Ca3YCu4O8 (I4/mmm) was studied in r2SCAN, where its total magnetic moment per atom equals 0.00 μ_B/atom. Zr<sub>3</sub>CdO (Pm-3m, cubic) was studied in r2SCAN, where its total magnetic moment per atom equals 0.00 μ_B/atom.